Simulation summary

Crystal; Symmetry; System; Functional; Remark; Result; experiment
indium phosphide InP; -; copper substituting for indium (CuIn), global-minimum configuration found for each charge state; HSE06 hybrid DFT; -; "transition level above valence band (0/-1) 0.20 eV; pressure coefficient of the transition level's height above the valence band (0/-1) -1 meV/GPa; pressure coefficient of the transition level's depth below the conduction band (0/-1) 90 meV/GPa"; InP (F-43m): defect level above the valence band = 0.06 eV (for Cu, acceptor)
amorphous form of InGaZnO4; -; O atom (neighbours Ga at 1.88 Å (which has 4 O), Zn at 2.04 Å (4 O), Zn at 2.04 Å (5 O), In at 2.14 Å (5 O)), pristine structure from quench run 6, 1 eV line broadening, absolute energy scale set by the measured peak of ZnO; LAK with a full core hole on r2SCAN geometries; "such values missed their lab check; a learned potential made the glass"; "onset of the O K-edge absorption (where the cross-section reaches 0.25 Mb) 532.58 eV; centroid of the O K-edge absorption (over 528 to 548 eV) 538.49 eV; peak energy of the O K-edge absorption (1st of 3 peaks) 535.1 eV; peak energy of the O K-edge absorption (2nd of 3 peaks) 538.3 eV; peak energy of the O K-edge absorption (3rd of 3 peaks) 545.0 eV"; -
the aqueous cleavage of the Si-Si bond of SiH2(OH)-Si(OH)3 (a cluster model of silicon) by water; -; 3 further explicit waters, in pure water, associative path; ωB97M-V/SMD//B3LYP-D4; this method missed its lab check; "Gibbs energy of the reactant complex relative to the separated reactants (25 °C) 4.8 kJ/mol; Gibbs energy of the first transition state relative to the separated reactants (Si-O forms and H transfer, 25 °C) 94.3 kJ/mol; Gibbs energy of the first intermediate relative to the separated reactants (adduct, 25 °C) 91.9 kJ/mol; Gibbs energy of the second transition state relative to the separated reactants (Si-Si breaks, 25 °C) 109.1 kJ/mol; Gibbs energy of the second intermediate relative to the separated reactants (with the bond broken and a new group on the center, 25 °C) 71.1 kJ/mol; Gibbs energy of the third transition state relative to the separated reactants (3 H transfers, 25 °C) 83.5 kJ/mol"; -
polar orthorhombic (Pca21) Hf0.5Zr0.5O2 with Mg on 3.12% of the cation sites and compensating vacancies on 1.56% of the O sites; -; (001) film at -2% biaxial strain, one quasi-random Zr16Hf15MgO63 cell, uniform polarization reversal through the tetragonal structure; HSE06 on r2SCAN+rVV10 geometries; not checked against measurements; switching barrier 47.5 meV per formula unit; -
the aqueous oxidation of the Si-Sn bond of Si(OH)3-SnH3 (a cluster model of SiGeSn) by HO2⁻; -; 3 further explicit waters, etchant at 1 mol/L, multistep oxidation; ωB97M-V/SMD//B3LYP-D4; "this method missed its lab check; the change with temperature is unreliable"; "Gibbs energy barrier at 80 °C (largest rise from the reactants or any minimum reached first) 38.1 kJ/mol; log10 of the Eyring rate per bond in s⁻¹ (80 °C, 1 mol/L of etchant) 7.2"; -
electron-impact polar dissociation of LiCl gas to Cl⁻ + Li⁺; -; -; r2SCAN-D4//ωB97X-D3(BJ); not checked against measurements; thermochemical threshold energy at 0 K 6.54 eV; -
Zr2Cd intermetallic; I4/mmm, tetragonal; at the r2SCAN equilibrium geometry; r2SCAN + Boltzmann transport with a constant mean free path; this method missed its lab check; "apparent carrier density from the size of the mean Hall coefficient at 295 K 2.19 ×10²² cm⁻³; Hall mobility at 295 K per nm of mean free path 2.20 cm²/(V s)"; -
β-Si3N4(0001) with 6.0 NH2 and 6.0 NH per nm²; -; etch step (*N)2(*NH)Si(NH2) + HBr(g) → (*N)2(*NH)SiBr + NH3(g) (HBr replacing NH2), 1.50 nm² cell; r2SCAN+rVV10; the saddle covers only a later part of the step; "zero-point correction to the activation barrier (from the start of the path) -0.01 eV; zero-point correction to the transition-state energy (relative to the separated reactants) 0.16 eV"; -
clean Ru(0001) surface; -; "reaction Hf(MeCp)2Me(OMe) → Hf(MeCp)2(OMe)* + Me* (Hf(MeCp)2Me(OMe) = methoxo(methyl)bis(methylcyclopentadienyl)hafnium) at a full inhibitor layer of butanal (bound by butanal → C4H7O* + ½ H2; 3.8 per nm²), surface cell area 1.57 nm²"; rev-vdW-DF2//r2SCAN+rVV10; not checked against measurements; "transition-state energy (relative to the separated reactants) 0.97 eV; activation barrier (from the adsorbed state) 1.68 eV; shift of the transition-state energy by the inhibitor (inhibited less uninhibited surface, each at its best site) 2.18 eV"; -
the reaction HI* + O* → OH* + I* on Ru/Si-terminated CsCl-type RuSi(110); -; -; harmonic transition-state theory on optB88-vdW//rev-vdW-DF2; "the same calculation in rev-vdW-DF2 missed its lab check on barriers; no saddle was found on the path"; "log10 of the forward rate constant in s⁻¹ (200 °C, per site at unit coverages) 13.0; log10 of the forward rate constant in s⁻¹ (300 °C, per site at unit coverages) 13.1; log10 of the forward rate constant in s⁻¹ (400 °C, per site at unit coverages) 13.1; log10 of the backward rate constant in s⁻¹ (300 °C, per site at unit coverages) 2.3"; -
reaction Sc(N(CH3)2)3(g) + 3/2 [AlCl3]2(g) + 3 H2(g) → Al3Sc(s) + 3 HCN(g) + 3 CH4(g) + 9 HCl(g); -; -; rev-vdW-DF2; this method missed its lab check, putting depositions too far uphill; "electronic reaction energy 13.84 eV; reaction free energy with each gas at 1 bar (200 °C) 6.69 eV; reaction free energy with each gas at 1 bar (300 °C) 5.35 eV; reaction free energy with each gas at 1 bar (400 °C) 4.03 eV"; -
aluminum-doped wurtzite ZnO (12.5% of the cation sites) with 6.25% compensating cation vacancies; -; zero pressure, one Zn39Al6O48 SQS, single-domain state; r2SCAN meta-GGA; the same calculation in r2SCAN+rVV10 missed its lab check; "piezoelectric constant d33 12.7 pm/V; piezoelectric constant d31 -6.1 pm/V; piezoelectric constant d15 -11.7 pm/V; piezoelectric constant d33,f of a clamped film (along c) 6.71 pm/V"; -